{"compound": "ordered Hf0.5Zr0.5O2", "space_group": "Pc, No. 7", "system": "substitutional rhodium impurity at the hafnium site (Rh_Hf), net magnetization 0 μB (q = -1), 1 μB (q = -2)", "method": "HISS + one-dimensional multiphonon theory with HSE06 coupling", "remark": "from an extrapolated curve; depends on where the coupling is taken; such values missed their lab check badly, and real capture can be far faster", "direct multiphonon capture cross-section at 300 K (electron capture at charge -1) [cm²]": 9.4e-18}
{"compound": "zircon-type ZrSiO4", "system": "fluorine–vacancy defect pair (F_O–V_Si), q = -3", "method": "r2SCAN meta-GGA", "remark": "such values missed their lab check, which had only other elements", "initial-state Zr 3d binding-energy shift from the perfect crystal (one atom 2.4 Å from the defect's centre) [eV]": -1.15, "initial-state Zr 3d binding-energy shift from the perfect crystal (one atom 2.8 Å from the defect's centre) [eV]": -0.70, "initial-state Zr 3d binding-energy shift from the perfect crystal (one atom 3.3 Å from the defect's centre) [eV]": -1.65, "initial-state Zr 3d binding-energy shift from the perfect crystal (mean over 2 atoms 3.9 Å from the defect's centre) [eV]": -1.63, "initial-state Zr 3d binding-energy shift from the perfect crystal (one atom 4.0 Å from the defect's centre) [eV]": -1.40}